Crystal	Space group	Case	Method	Result	experiment
RbNbS3	Cmc21	-	r2SCAN+rVV10	density 3.42 g/cm³; energy above competing phases 15 meV/atom; cohesive energy 4.65 eV/atom	-
RbAl3P6O20	C2221, orthorhombic	-	r²SCAN	mean linear thermal expansion at 300 K in the full quasi-harmonic approximation by r2SCAN 6.9 10⁻⁶/K; share of the positive part of the expansion at 300 K that modes with a negative Grüneisen parameter cancel, by r2SCAN 0.0 %; thermal expansion along the least expanding axis at 300 K by r2SCAN 5.2 10⁻⁶/K	-
AgScSe2	P-3m1, trigonal	-	r2SCAN+rVV10	density 6.02 g/cm³; energy above competing phases -4 meV/atom; cohesive energy 4.48 eV/atom	AgScSe2 (orthorhombic, AgErSe2 type, P212121): density = 5.33 g/cm³ (X-ray density)
Y2CuO5	I4/m, tetragonal	nonmagnetic calculation	r2SCAN+rVV10	computed band gap 1.2 eV	-
Sr3CaPd	Pm-3m, cubic	-	r²SCAN	volume 44 Å³ per atom	-
CdSb2Br2	R-3m, rhombohedral	-	rev-vdW-DF2	density 5.33 g/cm³; energy above competing phases 48 meV/atom	-
MgPdCd	I4mm	-	r²SCAN	formation energy -0.5 eV per atom	-
Sm2WSiO8	I-4, tetragonal	-	r²SCAN	formation energy -3.2 eV per atom	-
Th2SnTe	Fm-3m, cubic	-	r2SCAN+rVV10	net magnetic moment 0.3 μB per atom	-
Cs3Cd4As4	Pmm2, orthorhombic	-	r²SCAN	spin polarisation of the current, negative for the minority spin 0.0 %; lowest plasma frequency of any direction 0.42 eV; highest plasma frequency of any direction 2.42 eV; resistivity times mean free path 52.7 10⁻¹⁶ Ω m²; resistivity times mean free path, along the best axis 35.7 10⁻¹⁶ Ω m²; root-mean-square Fermi velocity 4.00 10⁵ m/s	-
beta-lithium metatitanate	C2/c, monoclinic	-	r²SCAN	electronic permittivity by r2SCAN 4.34	-
AcSbTe	P4/nmm, tetragonal	wavelength: 633, thickness: 10	r2SCAN+rVV10, from the optical spectrum	plasma energy of the free electrons 4.23 eV	-
CaThV2O8	I-4m2, tetragonal	-	r2SCAN with independent particles and HSE06's gap	Abbe number 27.2	-
Rb3BP2	P42/mnm, tetragonal	-	r2SCAN+rVV10	formation energy -0.4 eV per atom	-
BaGa2Po4	I422, tetragonal	-	r2SCAN+rVV10	formation energy -0.7 eV per atom	-
BeGeF6	R-3, rhombohedral	-	r²SCAN	net magnetic moment 0.0 μB per atom	-